Simulation summary

At the DFT (r2SCAN) level, double perovskite LiLa2SbO6 shows a ⟨V_Bader⟩(Li) of 3.1 Å3, a ⟨V_Bader⟩(La) of 18.0 Å3, a ⟨V_Bader⟩(Sb) of 8.6 Å3 and a ⟨V_Bader⟩(O) of 13.5 Å3.
At the r2SCAN+rVV10 level, TlCaCdBr5 (C2/c) shows a ⟨V_Bader⟩(Tl) of 33.9 Å3, a ⟨V_Bader⟩(Ca) of 13.8 Å3, a ⟨V_Bader⟩(Cd) of 21.2 Å3 and a ⟨V_Bader⟩(Br) of 40.8 Å3.
According to DFT (r2SCAN), UBe13 (uranium beryllide) (Fm-3c) has a ⟨V_Bader⟩(U) of 20.7 Å3 and a ⟨V_Bader⟩(Be) of 8.7 Å3.
At the DFT (r2SCAN) level, IrPSe (Pmn2_1) shows a ⟨V_Bader⟩(Ir) of 17.3 Å3, a ⟨V_Bader⟩(P) of 14.9 Å3 and a ⟨V_Bader⟩(Se) of 19.0 Å3.
At the DFT (r2SCAN) level, Ba2MgRe2N6 (R-3m) shows a ⟨V_Bader⟩(Ba) of 26.3 Å3, a ⟨V_Bader⟩(Mg) of 5.0 Å3, a ⟨V_Bader⟩(Re) of 15.1 Å3 and a ⟨V_Bader⟩(N) of 17.6 Å3.
According to r2SCAN+rVV10, TlInP2Se6 (P-1) has a ⟨V_Bader⟩(Tl) of 32.4 Å3, a ⟨V_Bader⟩(In) of 17.1 Å3, a ⟨V_Bader⟩(P) of 14.9 Å3 and a ⟨V_Bader⟩(Se) of 31.2 Å3.
At the DFT (r2SCAN) level, SrPd3Sb (Imma) shows a ⟨V_Bader⟩(Sr) of 20.0 Å3, a ⟨V_Bader⟩(Pd) of 22.8 Å3 and a ⟨V_Bader⟩(Sb) of 25.0 Å3.
At the DFT (r2SCAN) level, CaThRh4 (F-43m) shows a ⟨V_Bader⟩(Ca) of 12.1 Å3, a ⟨V_Bader⟩(Th) of 21.3 Å3 and a ⟨V_Bader⟩(Rh) of 18.6 Å3.